When a complex of a Ca-on-Al substitution and a C-on-N substitution in AlN (q = +4, point group C1) is calculated with RPBE at r²SCAN's lattice, the C-N bond distance at the defect site is 1.183 angstrom.